Simulation summary

LDA run on NiCoFe2(001) (Cmcm), 6.2 Å thick film (remark: doubtful: it includes the strain energy of another functional's geometry) finished: surface energy = 2.59 J/m²
PBE run on Sc3AlIn2N6 (C2/m), (100) surface, 4.7 Å film (remark: doubtful: it includes the strain energy of another functional's geometry) finished: surface energy = 1.87 J/m²
rigid-ion Morse (force field) run on γ-FeLiO2(001), 8.4 Å thick film (remark: not the ground state) finished: surface energy = 2.21 J/m²
LDA run on AgCo(11-20) (P-6m2), 8.0 Å thick film (remark: doubtful: it includes the strain energy of another functional's geometry) finished: surface energy = 1.58 J/m²
SevenNet-0 (machine-learned potential) run on TaNb (Cmmm), (010) surface, 9.3 Å film finished: surface energy = 2.36 J/m²
revPBE+D3(BJ) run on CeO2 (I41/amd), (100) surface, 8.5 Å film (remark: doubtful: it includes the strain energy of another functional's geometry) finished: surface energy = 0.82 J/m² [observed: CeO2 (Fm-3m): mean surface energy = 0.86 J/m² (surface enthalpy, hydrated surface, averaged over facets, calorimetry on nanoparticles)]
PBE run on GaAs(11-20) (P63/mmc), 5.6 Å thick film finished: surface energy = 0.38 J/m² [observed: GaAs (F-43m): surface energy = 0.87 J/m² ((110) face, fracture energy, fracture experiments)]
r²SCAN+SOC run on ZrHfN(100) (Pmn21), 6.6 Å thick film (remark: doubtful: it includes the strain energy of another functional's geometry) finished: surface energy = 2.42 J/m²
RPBE run on α-WP2(100), 11.1 Å thick film (remark: doubtful: it includes the strain energy of another functional's geometry) finished: surface energy = 1.33 J/m²
PBE run on β-Sn3N4(0001) (P63/m), 5.2 Å thick film finished: surface energy = 1.54 J/m²
PBE run on θ-TaN(11-20) (P-6m2), 7.3 Å thick film (remark: doubtful: it includes the strain energy of another functional's geometry) finished: surface energy = 3.28 J/m²
PET-OMAD-S (machine-learned potential) run on PbSi7(11-20) (R3m), 3.9 Å thick film finished: surface energy = 0.87 J/m²